{"compound": "AgCdAlTe3", "space_group": "I-42d", "system": "temperature: 300", "method": "Boltzmann equation in r²SCAN+rVV10", "BTE-calculated mean phonon thermal conductivity κph at room temperature using the r²SCAN functional [W/(m K)]": 1.58, "worst-direction phonon thermal conductivity kph at room temperature (Boltzmann transport, r2SCAN) [W/(m K)]": 1.38, "anisotropy factor κ_lat(max)/κ_lat(min) at room temperature from the BTE with the r2SCAN meta-GGA": 1.22, "mean relative phonon linewidth at room temperature (BTE, r2SCAN) [%]": 2.92, "wave-like tunneling fraction of the lattice thermal conductivity at room temperature from the Boltzmann transport equation with r2SCAN [%]": 8.26}
{"compound": "Li3Sr3Ag", "space_group": "Imm2", "method": "r²SCAN", "transport spin polarization (negative if minority spins dominate) [%]": 0.00, "lowest Drude plasma frequency in any crystal direction [eV]": 3.13, "largest principal value of the plasma frequency tensor [eV]": 3.71, "ρλ figure of merit [10⁻¹⁶ Ω m²]": 22.4, "resistivity–mean free path product along the most favorable axis [10⁻¹⁶ Ω m²]": 19.5, "product of bulk resistivity and mean free path along the least favourable axis [10⁻¹⁶ Ω m²]": 25.1}